First-principles data

* amorphous InGaZnO4 of low density (4.75 g/cm³), O atom (bonded to 2 In and 1 Ga at 1.82 to 2.22 Å) (the lower in coupling of 2 such), defect-free, quenched sample 2: HSE06 on r2SCAN geometries (remark: such values missed their lab check; a learned potential made the glass; the sign means little, as η is near 1) C_Q(¹⁷O) -3.57 MHz
* amorphous In-Zn-O with In:Zn = 1:1, O atom (of a hydroxyl; neighbours In at 2.27 Å (which has 6 O), In at 2.31 Å (5 O), In at 2.41 Å (5 O); H at 0.979 Å; 0.98 Å from the defect) at interstitial H (charge -1; as a hydroxyl; nearest metals In at 2.6 Å, In at 2.7 Å, In at 2.7 Å, Zn at 2.9 Å and Zn at 3.1 Å): DFT-r2SCAN (remark: such values missed their lab check; a learned potential made the glass; metals trap two of the electrons, and in HSE06 such forms are almost never as stable as charge +1; includes a lasting rearrangement of the glass) C_Q(¹⁷O) -5.46 MHz, EFG asymmetry parameter η 0.48
* amorphous In-Ga-Zn-O (In:Ga:Zn = 3:1:1), O atom (bonded to 3 In and 1 Ga; to 2 In and 1 Ga without the defect; 3.22 Å from the defect) at an O vacancy (charge 0; the missing O was bonded to 3 In and 1 Ga; nearest metals In at 1.7 Å, Ga at 1.7 Å, In at 2.6 Å, In at 2.8 Å and In at 3.5 Å): DFT-r2SCAN (remark: such values missed their lab check; a learned potential made the glass) C_Q(¹⁷O) -3.08 MHz, EFG asymmetry parameter η 0.77
* amorphous In-Ga-Zn oxide (In:Ga:Zn = 2:1:1), O atom (bonded to 1 In, 1 Ga and 1 Zn; 2.44 Å from the defect) at interstitial H (charge +1; as a hydroxyl; nearest metals Zn at 2.3 Å, In at 2.6 Å, In at 2.7 Å, In at 2.9 Å and In at 2.9 Å): DFT-r2SCAN (remark: such values missed their lab check; a learned potential made the glass) C_Q(¹⁷O) 5.10 MHz, EFG asymmetry parameter η 0.11
* amorphous In-Ga-Zn-O (In:Ga:Zn = 3:2:1), O atom (bonded to 3 In and 1 Ga; 2.77 Å from the defect) at an O vacancy holding one H (charge +1; as H on metal; the missing O was bonded to 3 In and 1 Ga; nearest metals Ga at 2.1 Å, In at 2.2 Å, In at 2.3 Å, In at 2.6 Å and Zn at 3.6 Å): HSE06 on r2SCAN geometries (remark: such values missed their lab check; a learned potential made the glass; the sign means little, as η is near 1) C_Q(¹⁷O) 1.99 MHz
* amorphous In-Ga-Zn-O (In:Ga:Zn = 1:1:2), O atom (bonded to 1 In, 1 Ga and 2 Zn; to 1 Ga and 3 Zn without the defect; 3.07 Å from the defect) at an O vacancy holding two H (charge 0; as two H on metals; the missing O was bonded to 2 In and 2 Zn; nearest metals Zn at 2.1 Å, Zn at 2.2 Å, In at 2.2 Å, In at 2.5 Å and Zn at 3.5 Å): LAK on r2SCAN geometries (remark: such values missed their lab check; a learned potential made the glass) C_Q(¹⁷O) -2.46 MHz
* amorphous In-Ga-Zn oxide (In:Ga:Zn = 4:2:3), O atom (bonded to 2 In, 1 Ga and 1 Zn; 3.70 Å from the defect) at interstitial H (charge -1; as a hydroxyl; nearest metals Zn at 2.5 Å, In at 2.5 Å, In at 2.5 Å, In at 2.7 Å and Zn at 2.9 Å): DFT-r2SCAN (remark: such values missed their lab check; a learned potential made the glass; it may ionize in a larger cell; metals trap two of the electrons, and in HSE06 such forms are almost never as stable as charge +1) C_Q(¹⁷O) 1.75 MHz, EFG asymmetry parameter η 0.59
* amorphous Ga-Zn oxide (Ga:Zn = 1:1), O atom (of a hydroxyl; neighbours Ga at 1.97 Å (which has 5 O), Zn at 2.04 Å (5 O); H at 0.974 Å; 0.97 Å from the defect) at interstitial H (charge -1; as a hydroxyl; nearest metals Ga at 2.4 Å, Zn at 2.4 Å, Ga at 2.7 Å, Ga at 2.8 Å and Ga at 2.8 Å): DFT-r2SCAN (remark: such values missed their lab check; a learned potential made the glass; metals trap two of the electrons, and in HSE06 such forms are almost never as stable as charge +1; includes a lasting rearrangement of the glass) C_Q(¹⁷O) 6.61 MHz, EFG asymmetry parameter η 0.64